Calculated properties

At the GGA-PBEsol level, MoTi2C (C2/m, #12) (with the lattice vectors of Ti2NbC) shows a density of states within about 0.2 eV of the Fermi level of 0.964 states/eV per atom, a mean Fermi velocity of 2.856 10⁵ m/s, a Drude plasma energy (mean over directions) of 4.418 eV and a resistivity times mean free path, ρλ (mean over directions) of 8.185 10⁻¹⁶ Ω m².
According to GGA-PBEsol, Ti2Al (P63/mmc) has a density of states within about 0.2 eV of the Fermi level of 1.131 states/eV per atom.
According to r2SCAN meta-GGA, infinite-layer CuSrO2 (under uniaxial strain of +3.6% in the [110] direction, other dimensions fixed) has a density of states within about 0.2 eV of the Fermi level of 0.184 states/eV per atom, a mean Fermi velocity of 6.652 10⁵ m/s, a Drude plasma energy (mean over directions) of 4.023 eV, a resistivity times mean free path, ρλ (mean over directions) of 20.84 10⁻¹⁶ Ω m², an energy relative to the unstrained cell of 15.19 meV/atom and a uniaxial stress, positive in tension of 10.00 GPa.
According to r2SCAN+SOC, TaNbWMo (I4/mmm) (-1.5% biaxial strain in the (001) plane) has a density of states within about 0.2 eV of the Fermi level of 0.603 states/eV per atom, an energy relative to the unstrained cell of 9.836 meV/atom and a mean in-plane stress, positive in tension of -6.394 GPa.
According to GGA-PBEsol, InCu4Mg (F-43m, #216) (with the lattice vectors of YCu4In) has a density of states within about 0.2 eV of the Fermi level of 0.469 states/eV per atom.
According to r2SCAN meta-GGA, PbZnCuAgSe4 (I-4, #82) has a density of states within about 0.2 eV of the Fermi level of 0.250 states/eV per atom.
According to GGA-PBEsol, Hf3Si2 (P4/mbm) (+1% biaxial strain in the (001) plane) has a density of states within about 0.2 eV of the Fermi level of 0.690 states/eV per atom, an energy relative to the unstrained cell of 2.560 meV/atom and a mean in-plane stress, positive in tension of 2.448 GPa.
At the GGA-PBEsol level, CuAg2Mg (I4/mmm, #139) (biaxially strained by +2.4% in the (110) plane) shows a density of states within about 0.2 eV of the Fermi level of 0.299 states/eV per atom, a mean Fermi velocity of 11.95 10⁵ m/s and a mean in-plane stress, positive in tension of 3.732 GPa.
According to r2SCAN meta-GGA, SnCuBaGe2 (I4mm, #107) has a density of states within about 0.2 eV of the Fermi level of 0.257 states/eV per atom, a Drude plasma energy (mean over directions) of 5.192 eV, a Drude plasma energy (in the basal plane) of 6.114 eV, a Drude plasma energy (along c) of 2.471 eV, a resistivity times mean free path, ρλ (mean over directions) of 18.15 10⁻¹⁶ Ω m² and a resistivity times mean free path, ρλ (in the basal plane) of 13.33 10⁻¹⁶ Ω m².
At the rev-vdW-DF2 level, CsCl-type RuV (biaxially strained by +3% in the (110) plane) shows a density of states within about 0.2 eV of the Fermi level of 1.839 states/eV per atom, a mean Fermi velocity of 2.743 10⁵ m/s, an energy relative to the unstrained cell of 26.00 meV/atom and a mean in-plane stress, positive in tension of 9.643 GPa.
According to optB88-vdW, TlWOBr4 (C2/m, #12) (biaxially strained by -0.8% in the (100) plane) has a density of states within about 0.2 eV of the Fermi level of 0.878 states/eV per atom.
According to DFT-LDA, PbGeTe4 (I422, #97) (biaxially strained by +0.5% in the (001) plane) has a density of states within about 0.2 eV of the Fermi level of 0.231 states/eV per atom, an energy relative to the unstrained cell of 0.351 meV/atom and a mean in-plane stress, positive in tension of 0.445 GPa.
According to GGA-PBEsol, Nb4AlSnC2 (P-6m2) has a density of states within about 0.2 eV of the Fermi level of 0.439 states/eV per atom, a shear modulus (Hill average) of 104.0 GPa, a Young's modulus (Hill average) of 260.3 GPa, an elastic constant C11 of 300.6 GPa, an elastic constant C12 of 94.93 GPa and an elastic constant C13 of 125.7 GPa.
According to GGA-PBEsol, Nb2TiHfGe2 (I4mm, #107) has a density of states within about 0.2 eV of the Fermi level of 0.501 states/eV per atom, a shear modulus (Hill average) of 54.16 GPa, a Young's modulus (Hill average) of 145.8 GPa, an elastic constant C11 of 194.4 GPa, an elastic constant C12 of 176.7 GPa and an elastic constant C13 of 89.88 GPa.
At the HISS level, ZnTiSc2 (P4/mmm, #123) shows a density of states within about 0.2 eV of the Fermi level of 0.513 states/eV per atom and a mean Fermi velocity of 3.645 10⁵ m/s.
At the rVV10 level, As5P3 (P3m1) shows a density of states within about 0.2 eV of the Fermi level of 0.146 states/eV per atom.